revPBE predicts that CaLa₂CrO₆ (R-3) has a calculated band gap of 0.00 eV.
DFT (r2SCAN) predicts that Au₂BiGaO₄ (P-3m1) has an atomic volume of 14.7 Å³ per atom.
DFT-PBEsol predicts that bcc titanium (remark: doubtful: the cell is unstable against strain in DFT) has a C11 of 101.3 GPa, a C12 of 119.6 GPa and a C44 of 40.45 GPa.
DFT (r2SCAN) gives paraelectric LiNbO3 (R-3c) a heat of formation of -2.77 eV atom⁻¹. As measured, LiNbO3 (hexagonal, R3c) has a formation enthalpy of -1365.2 kJ/mol (298 K).
r²SCAN+rVV10 predicts that TiCo₃ (I4/mmm) (remark: doubtful) has a mean density of states in a window of roughly ±0.2 eV centred on EF of 0.793 states/eV per atom, a mean Fermi velocity ⟨vF⟩ of 3.187 10⁵ m/s, a spin polarization near the Fermi level of -62.86 % and a largest single-site spin moment (m_max) of 1.529 Bohr magnetons.
rev-vdW-DF2 predicts that WSeTe (Pnnm) has an atomic volume of 23.1 Å³ per atom.
PBE+D3(BJ) gives MgPbO₂ (P4mm) an electron band mass of 0.55 m₀.
DFT-PBE predicts that Al₃PAs₂ (Imm2) has a polycrystalline longitudinal elastic wave velocity vl of 6.324 km s⁻¹, a transverse acoustic velocity vT in polycrystalline form of 3.624 km s⁻¹ and an elastic Debye temperature θD of 424.1 K.
DFT (r2SCAN) predicts that Sn3S2Se (P-3m1) (-0.5% uniaxial strain along [11-20]) has an E_strain of 0.132 meV/atom and a σ (uniaxial, tension positive) of -0.327 GPa.
DFT-PBEsol predicts that Ba₃LaTa₃O₁₂ (R3m) has a calculated density of 8.154 g/cm^3, a ⟨dNN⟩ of 2.089 Å, a cell parameter a of 5.733 Å, a cell length c of 27.59 Å and a mean bond length between the Ba site and its 12 nearest neighbours of 2.850 Å.
DFT (LDA) gives K₂TaNbO₆ (P4/mmm) (shear strain of +1.8% between the [001] and [100] directions) (remark: doubtful) a directional harmonic mean hole mass ⟨1/mh*⟩⁻¹ of 1.428 m₀.
DFT-PBEsol predicts that Pd2Au3Cu2Si3 (P2/m) has an atomic volume of 15.2 Å³ per atom.